## La10N2O4Se7S [#8]
r²SCAN results
formation energy from the elements: -2.76 eV per atom

## YHf4Co5 [#123]
PBEsol results
formation energy from the elements: -0.34 eV per atom

## ZrSnS4 [#74]
PET-MAD-S 1.6+D3(BJ) (machine-learned potential) results
formation energy from the elements: -1.21 eV per atom

## RuRh2NiAl4 [#99]
PBEsol results
formation energy from the elements: -0.89 eV per atom

## Co8NiAg [P3m1]
r²SCAN results
formation energy from the elements: 0.11 eV per atom

## CuNiCo6Al4 [I4/mmm]
PBEsol results
formation energy from the elements: -0.30 eV per atom

## NbWTi4Si2C8 [Pm]
optB88-vdW results
remark: doubtful: it includes the strain energy of another functional's geometry
formation energy from the elements: -0.12 eV per atom

## MgCdI4 [P2/m]
rev-vdW-DF2 results
formation energy from the elements: -1.12 eV per atom

## Mn4GaAl5 [#12]
optPBE-vdW results
remark: doubtful: it includes the strain energy of another functional's geometry
formation energy from the elements: -0.20 eV per atom

## Cr3Fe2Al6 [#71]
MACE-MPA-0 (machine-learned potential) results
formation energy from the elements: -0.04 eV per atom

## YFeSi [P4/nmm]
PET-OMat-S (machine-learned potential) results
formation energy from the elements: -0.64 eV per atom

## MoRh3Zn2 [P4/mmm]
r²SCAN+SOC results
formation energy from the elements: -0.36 eV per atom

## NaIn2I3 [Immm]
TM results
remark: doubtful: it includes the strain energy of another functional's geometry
formation energy from the elements: -0.80 eV per atom

## Si3C2Ge [#8]
PBEsol results
formation energy from the elements: 0.27 eV per atom

## Sc8MnFeCu6 [#69]
r²SCAN results
formation energy from the elements: -0.20 eV per atom

## Ru2Co2NiSi10 [C2/m]
PET-OMat-S (machine-learned potential) results
formation energy from the elements: -0.38 eV per atom

## TiCo3Al2 [#123]
r²SCAN results
remark: doubtful: it includes the strain energy of another functional's geometry
formation energy from the elements: -0.53 eV per atom

## Si2S3Se [Cm]
PET-OMat-S+D3(BJ) (machine-learned potential) results
formation energy from the elements: -0.66 eV per atom

## Nb2WMo2S10 [Cm]
r²SCAN+D3(BJ)-ATM results
formation energy from the elements: -1.13 eV per atom

## Hf2VPt [#123]
r²SCAN results
formation energy from the elements: -0.56 eV per atom

## hexagonal Ti3Sn
HSE06 results
remark: doubtful: it includes the strain energy of another functional's geometry
formation energy from the elements: -0.31 eV per atom

## TaSn2SSe5 [Cm], sheet, 1 layer
BEEF-vdW results
remark: doubtful: it includes the strain energy of another functional's geometry
formation energy from the elements: -0.42 eV per atom

## RuBiPb [Fdd2]
PET-MAD-S 1.6 (machine-learned potential) results
formation energy from the elements: 0.19 eV per atom

## FrAgF5 [#12]
OFR2 results
remark: doubtful: it includes the strain energy of another functional's geometry
formation energy from the elements: -1.55 eV per atom